Calculated properties

Compound & Symmetry & System & Functional & Remark & Result \\
\hline
MgPb$_6$S$_7$ & P-1 & neutral S vacancy (VS) (site 2 of 4), 28-atom cell, chemical potentials of the pure elements & rev-vdW-DF2 & doubtful: it includes the strain energy of another functional's geometry & energy of formation 2.6 eV \\
NiTeO4 & Imma & - & DFT-HSE06 & not the ground state & heat of formation -1.0 eV/atom \\
PdSe2 & Pa-3 & - & optB88-vdW & - & density of electronic states g(E) within roughly 0.4 eV on either side of the Fermi level 0.579 states/eV per atom \\
Ba$_6$Pt$_2$Au & P-31m & Sr on the Ba site (SrBa), 1 of 18 replaced & vdW-DF-cx & - & density of electronic states g(E) within roughly 0.4 eV on either side of the Fermi level 0.544 states/eV per atom \\
BaMgAu & P4/nmm & (101)-oriented surface, 15.9-Å-thick slab & DFT-HSE06 & doubtful: it includes the strain energy of another functional's geometry & surface energy per unit area 0.6 J m-2 \\
Y$_4$Ag$_3$Zn & P4/mmm & (110)-oriented surface, 10.1-Å-thick slab & DFT-PBEsol & - & density of electronic states g(E) within roughly 0.2 eV on either side of the Fermi level 0.953 states/eV per atom \\
TaRuCoZn & F-43m & Pt on the Ru site (PtRu), 1 of 8 replaced & DFT-r2SCAN & - & energy of substitution 0.1 eV \\
ScAlTaNbO$_8$ & Cm & - & DFT (LDA) & doubtful: it includes the strain energy of another functional's geometry & ΔE$_{mix}$ vs. Cm Al$_2$TaNbO$_8$ and Cm Sc$_2$TaNbO$_8$ 26.04 meV/atom \\
Pd$_4$Ni$_4$SnGe$_3$ & Fmm2 & - & MACE-MPA-0 (machine-learned potential) & - & bulk modulus B$_0$ 148 GPa \\
Ag$_2$CdAlTe$_4$ & C2 & - & DFT (LDA) & - & calculated E$_g$ 0.0 eV \\
TaMoS$_2$Se$_2$ & P2/m & nanosheet, 2-layer slab & HSE06+D3(BJ) & - & work function 5.7 eV \\
MgCu$_2$O$_3$ & Pmmn & Sb on the Mg site (SbMg), 1 of 8 replaced & DFT-r2SCAN & - & density of electronic states g(E) within roughly 0.4 eV on either side of the Fermi level 0.417 states/eV per atom \\
La$_2$IrRhB$_2$N$_2$ & P-4m2 & (001)-oriented surface, 15.0-Å-thick slab & DFT-PBEsol & - & density of electronic states g(E) within roughly 0.2 eV on either side of the Fermi level 0.262 states/eV per atom \\
SnPbGeBr$_6$ & P312 & - & vdW-DF3-opt1 & - & volume per atom 32 Å3/atom \\
GeC$_2$N$_4$ & Pn-3m & - & DFT (LDA) & doubtful: it includes the strain energy of another functional's geometry & heat of formation 0.1 eV/atom \\
LaVO$_3$ & Pnma & Cl on the O site (Cl$_{\mathrm{O}}$) (5-fold site), 1 of 24 replaced & DFT-HSE06 & not the ground state & energy of substitution 4.3 eV \\